formula; system; theory; remark; result
the product complex of the gas-phase protolysis RuHF4 + H2 → RuH2F3 + HF; quartet; ωB97X-V; -; "H-F distance (bond that the reaction forms) 0.94 Å; H-F Mayer bond order (bond that the reaction forms) 0.90"
amorphous InZnO_x (In/Zn = 1/2); Zn atom (bonded to 4 O at 1.96 to 1.99 Å), quenched, defect-free, sample ID 4; HSE06 on r2SCAN geometries; "such values missed their lab check; a learned potential made the glass"; quadrupole coupling C_Q of ⁶⁷Zn -10.6 MHz